Computed values

Formula; System; Theory; Remark; Result
slab model of the orthorhombic Pca21 Hf₀.₅Zr₀.₅O₂ (001) surface (free-standing, 6 cation layers); after uptake of 1 HF on each of the two surfaces of a 26 Å² cell, polar axis [001], Hf and Zr occupying alternate planes, face polarity assigned from the original cut; r2SCAN+rVV10; "not checked against measurements; the film left that phase as it relaxed, and what it became depends on the search; rough, as the bare film leaves this phase"; adsorption energy per HF relative to the bare film (negative if favorable) -2.500 eV
t-ZrO₂ (110) slab in vacuum (P42/nmc, 6 cation layers); planes indexed using lattice constants 3.6, 3.6, 5.2 Å, surface oxygen replaced by NH, 2 on each face of the 26 Å² cell; r2SCAN+rVV10; "not checked against measurements; the bare film is only metastable; it may have no barrier to the lower form; only metastable"; surface functionalization energy per O replaced by NH (from the bare film, reactant NH₃, byproduct H₂O, negative if downhill) 0.911 eV